Computed values

alpha-V₂O₅, point defect Pb_V, on 1 of 8 sublattice sites by HSE06 (remark: doubtful: the cell isn't fully relaxed) -> ΔE_sub 8.5 eV
Ir₃Co₄(0 0 1) slab in #2, t_film = 11.6 Å by GGA-PBEsol -> electronic DOS in a window of about ±0.2 eV centered on the Fermi energy 1.429 states/eV per atom, spin polarisation near the Fermi level -12.79 %, highest spin moment of any atom 1.652 μB
MnCo₂(0 0 1) slab in #63, t_film = 3.9 Å by PBEsol+SOC -> γ_surf 3.0 J/m²
CeAu₄ZnGa in #119 by HISS -> electronic DOS in a window of about ±0.4 eV centered on the Fermi energy 0.329 states/eV per atom, spin polarisation near the Fermi level 0.29 %, highest spin moment of any atom 0.994 μB
PtPd₃In₄ in #146, point defect Cu_Pd, on 1 of 12 sublattice sites by r2SCAN+rVV10 (remark: doubtful) -> electronic DOS in a window of about ±0.4 eV centered on the Fermi energy 0.213 states/eV per atom
FrNa₂Cu₃P₂ in #166, point defect Rb_Fr, on 1 of 4 sublattice sites by HSE06 -> theoretical largest energy gap near the Fermi level 1.193 eV, theoretical E_gap (HOMO-LUMO) 1.193 eV
Al₃B₂P₄As in #8, point defect Ge_Al (next to 1 As and 3 P), on 1 of 21 sublattice sites by GGA-PBEsol (remark: doubtful: the cell isn't fully relaxed) -> theoretical largest energy gap near the Fermi level 0.379 eV, theoretical E_gap (HOMO-LUMO) 0.000 eV
Hf2ZnC, (10-10) film, about 8 Å thick (on the ordered crystal's own axes), with Sn for the outermost Zn by GGA-PBEsol -> theoretical VBM–CBM gap 0.0 eV
awaruite (FeNi₃) by r²SCAN -> polycrystalline P-wave velocity 6.263 km/s, S-wave velocity of the polycrystalline material 3.419 km/s, Debye temperature derived from elastic moduli 512.8 K; vs experiment: FeNi3 (phase not stated): Debye temperature = 400 K (calorimetric, approximate value, specific heat)
ZrNiCuZn in #216, point defect Mn_Ni, on 1 of 8 sublattice sites by r2SCAN+rVV10 -> electronic DOS in a window of about ±0.4 eV centered on the Fermi energy 0.655 states/eV per atom, spin polarisation near the Fermi level -2.42 %, total spin magnetic moment of the cell 3.378 μB, highest spin moment of any atom 3.940 μB
WAgCu, (100) thin film, approximately 11 Å thick by r2SCAN-L -> work function 4.4 eV
MgCu₂SbS₄ in #121, neutral point defect Sb_Mg, 32-atom simulation cell by r2SCAN+D3(BJ)+SOC -> electronic DOS in a window of about ±0.4 eV centered on the Fermi energy 0.313 states/eV per atom